DFT results

Crystal; System; Theory; Remark; ⁶⁷Zn quadrupole coupling C_Q (eQV_zz/h) [MHz]; Quadrupolar asymmetry parameter ηQ
amorphous InGaZnO4 (cooled at 270 K/ps); "Zn atom (neighbours O at 1.89, 1.90, 1.95 and 2.27 Å; nearest metal Zn at 2.97 Å; 2.9 Å from the defect) at interstitial H (charge +1; as a hydroxyl; nearest metals Ga at 2.4 Å, Zn at 2.5 Å, Zn at 2.6 Å, In at 2.9 Å and Zn at 2.9 Å)"; LAK on r2SCAN geometries; "such values missed their lab check; a learned potential made the glass; includes a lasting rearrangement of the glass"; 41.2; 0.39